When the (100) surface of TiVAs in P4/nmm (5.3 Å film) is calculated with HSE06 hybrid DFT, the workfunction is 4.02 eV. We ran MACE-MPA-0 (machine-learned potential) on a neutral palladium-on-iron antisite (Pd_Fe) in MnFePd2Ni4 in Pmm2 (relative to the pure elements, supercell of 32 atoms) and found that its defect formation energy is 0.39 eV. We ran r2SCAN meta-GGA on La2Fe2CoPtB4 in C222 and found that its Debye temperature ΘD from the average sound velocity is 434.5 K. When Sb substituting for Si in CaAlSi in I41md (1 in 10) is calculated with optB88-vdW, the density of states within about 0.4 eV of the Fermi energy is 0.325 states/eV per atom.